1. ordered GeS₁.₅Se₀.₅ (P3m1): PBE calculated band gap Eg 0.00 eV